First-principles data

KInTe (space group Cmcm) by GGA-PBEsol => crystal density 4.338 g/cm^3, average nearest-neighbor distance 3.112 Å, lattice parameter a 4.357 Å, b-axis length 18.53 Å, c 5.339 Å, average nearest-neighbor distance at the 2-coordinate Te site 2.937 Å
Rh$_{2}$MnYLa (space group Pmmn) by r²SCAN => crystal density 7.608 g/cm^3, average nearest-neighbor distance 2.761 Å, lattice parameter a 4.175 Å, b-axis length 5.952 Å, c 8.583 Å
NaCs$_{2}$SbF$_{6}$ (space group Fm-3m) by HSE => crystal density 4.542 g/cm^3, average nearest-neighbor distance 2.427 Å, lattice parameter a 9.154 Å, average nearest-neighbor distance at the 6-coordinate Na site 2.374 Å
Zn$_{2}$SnCuO$_{4}$ (space group P2/m) by r²SCAN => crystal density 6.054 g/cm^3, average nearest-neighbor distance 1.949 Å, lattice parameter a 5.482 Å, b-axis length 3.178 Å, c 6.191 Å, ∠(a, c) of the conventional cell 106.5 °
NiV$_{3}$Ge$_{2}$Si$_{2}$ (space group Pmm2) by r²SCAN => crystal density 6.435 g/cm^3, average nearest-neighbor distance 2.478 Å, lattice parameter a 2.746 Å, b-axis length 7.594 Å, c 5.110 Å, mean radius of the first coordination shell around the vanadium site 2.678 Å
CrMn2Co (space group Fm-3m), +0.8% biaxial strain in the (110) plane by GGA-PBEsol (remark: doubtful) => crystal density 8.122 g/cm^3, average nearest-neighbor distance 2.436 Å, distance from manganese to the closest atom in its first coordination shell 2.435 Å, d$_{max}$ from Mn to its first coordination shell 2.460 Å, strain along the (110) plane normal -0.511 %
Ga$_{2}$Cu$_{2}$ZrHf (space group P-6m2), P-6m2 order with 75% unlike pairs by r²SCAN => crystal density 9.127 g/cm^3, average nearest-neighbor distance 2.559 Å, lattice parameter a 4.204 Å, c 25.50 Å
Li$_{2}$SrSe$_{2}$ (space group C2/c) by GGA-PBEsol => crystal density 3.589 g/cm^3, average nearest-neighbor distance 2.566 Å, lattice parameter a 4.521 Å, b-axis length 16.21 Å, c 6.576 Å, ∠(a, c) of the conventional cell 94.83 °
VNiO$_{4}$ (space group P2/c) by r²SCAN => crystal density 5.193 g/cm^3, average nearest-neighbor distance 1.826 Å, lattice parameter a 4.312 Å, b-axis length 5.377 Å, c 4.789 Å, ∠(a, c) of the conventional cell 90.80 °
V$_{2}$Zr$_{2}$S$_{7}$Se (space group Cm) by r²SCAN => crystal density 3.806 g/cm^3, average nearest-neighbor distance 2.400 Å, lattice parameter a 12.09 Å, b-axis length 7.438 Å, c 6.892 Å, ∠(a, c) of the conventional cell 124.2 °
Al$_{5}$Co$_{4}$Mo (space group P4/mmm) by r²SCAN => crystal density 6.451 g/cm^3, average nearest-neighbor distance 2.468 Å, lattice parameter a 2.820 Å, c 15.11 Å, average nearest-neighbor distance at the 8-coordinate Mo site 2.764 Å
Pt$_{3}$Zr (space group I4/mmm) by r²SCAN => crystal density 17.11 g/cm^3, average nearest-neighbor distance 2.823 Å, lattice parameter a 3.993 Å, c 8.234 Å, average nearest-neighbor distance at the 12-coordinate Pt site 2.853 Å
NiV$_{7}$ (space group I4/mmm) by r²SCAN => crystal density 6.726 g/cm^3, average nearest-neighbor distance 2.530 Å, lattice parameter a 4.162 Å, c 11.84 Å, average nearest-neighbor distance at the 8-coordinate Ni site 2.557 Å
ZrAl$_{2}$O$_{5}$ (space group Cmcm) by GGA-PBEsol => crystal density 4.201 g/cm^3, average nearest-neighbor distance 1.887 Å, lattice parameter a 3.646 Å, b-axis length 9.553 Å, c 10.22 Å, average nearest-neighbor distance at the 6-coordinate Zr site 2.091 Å
GaZnAgIr (space group F-43m) by GGA-PBEsol => crystal density 12.50 g/cm^3, average nearest-neighbor distance 2.658 Å, lattice parameter a 6.138 Å, average nearest-neighbor distance at the 8-coordinate Ag site 2.658 Å
Hf$_{4}$C$_{3}$O (space group R-3m) by r²SCAN => crystal density 12.82 g/cm^3, average nearest-neighbor distance 2.262 Å, lattice parameter a 3.282 Å, c 31.90 Å, average nearest-neighbor distance at the 6-coordinate Hf site 2.317 Å
YCdAl4 (space group F-43m) by r²SCAN => crystal density 4.337 g/cm^3, average nearest-neighbor distance 2.912 Å, lattice parameter a 7.795 Å, average nearest-neighbor distance at the 16-coordinate Cd site 3.268 Å
In$_{5}$K$_{7}$Sb$_{4}$O$_{16}$ (space group P2) by GGA-PBEsol => crystal density 4.771 g/cm^3, average nearest-neighbor distance 2.169 Å, lattice parameter a 7.697 Å, b-axis length 7.941 Å, c 9.061 Å, ∠(a, c) of the conventional cell 91.67 °
Pt$_{3}$Ta (space group Fm-3m) by r²SCAN => crystal density 19.97 g/cm^3, average nearest-neighbor distance 2.745 Å, lattice parameter a 6.340 Å, average nearest-neighbor distance at the 8-coordinate Pt site 2.745 Å
C$_{10}$H$_{10}$Br$_{4}$N$_{2}$Pt (space group C2/m) by rVV10 => crystal density 3.267 g/cm^3, average nearest-neighbor distance 1.364 Å, lattice parameter a 10.34 Å, b-axis length 12.23 Å, c 6.824 Å, ∠(a, c) of the conventional cell 127.5 °
NaLi2Rh3O6 (space group R-3) by HSE => crystal density 6.021 g/cm^3, average nearest-neighbor distance 2.095 Å, lattice parameter a 5.218 Å, c 15.49 Å, average nearest-neighbor distance at the 6-coordinate O site 2.173 Å
SnHg$_{3}$Se$_{2}$Br$_{6}$ (space group C2/m) by HSE => crystal density 5.638 g/cm^3, average nearest-neighbor distance 2.587 Å, lattice parameter a 13.70 Å, b-axis length 7.913 Å, c 7.380 Å, ∠(a, c) of the conventional cell 89.99 °
Pb$_{3}$Zn$_{4}$SiAs$_{8}$ (space group C2) by r²SCAN => crystal density 6.193 g/cm^3, average nearest-neighbor distance 2.460 Å, lattice parameter a 8.281 Å, b-axis length 11.78 Å, c 8.307 Å, ∠(a, c) of the conventional cell 90.19 °
Ag$_{4}$AuHf (space group F-43m) by r²SCAN => crystal density 12.41 g/cm^3, average nearest-neighbor distance 2.826 Å, lattice parameter a 7.559 Å, average nearest-neighbor distance at the 6-coordinate Ag site 2.672 Å